{"formula": "Mg₂GeCoO₄", "sg": "#160", "xc": "SevenNet-l3i5 (machine-learned potential)", "atomic volume [A^3/atom]": 10.5}
{"formula": "B2 TiCo", "sg": "Pm-3m", "xc": "r²SCAN+rVV10", "atomic volume [A^3/atom]": 13.2}